## (101) surface of α-cristobalite SiO2 with 4.9 Q³ silanols/nm², band of the symmetric C-H stretch of CH3 bonded to Hf (one mode per cell) at the reacting site after the step O-H* + Hf(MeCp)2Me(OMe) → O-Hf(MeCp)Me(OMe)* + MeCpH, computational cell 1.6 nm² in area
r²SCAN+rVV10 results
remark: such values missed their lab check in r2SCAN+rVV10; the product may have lower forms
harm. freq.: 2987 cm^-1
anharmonicity-corrected wavenumber (Morse model): 2858 cm^-1
harmonic wavenumber after deuteration (H → D): 2143 cm^-1